Calculated properties

Formula, Symmetry, Theory, Volume [Å³ per atom]
Cu2PF, P-1, r2SCAN+rVV10, 13.6